Calculated properties

We ran r²SCAN+rVV10 and r²SCAN on 2H-tin disulfide and found that its position of the strongest Raman peak is 318 cm⁻¹, its percentage contribution of the strongest mode to the total integrated Raman intensity is 99, its Raman efficiency of the strongest peak is 6300 ×10⁻⁹ per cm per sr, its total Raman scattering efficiency is 6400 ×10⁻⁹ per cm per sr and its average electronic dielectric constant is 6.72. Experiment gives SnS2 (P-3m1) an electronic permittivity of 5.7 (along c, infrared reflectivity).